First-principles data

r2SCAN+rVV10 on r2SCAN geometries run on tetragonal O₂Ti (P4₂/mnm), brittle cleavage parallel to the (111) crystallographic plane, rutile-type structure, corrugated cleavage plane, the two halves interlocking by 0.24 Å, O outermost on each face (remark: not checked against measurements; this cut was chosen for its relaxed work, and a flat one may break fewer bonds) finished: critical stress σc for rigid cleavage, estimated at the r²SCAN peak-stress opening = 41.9 GPa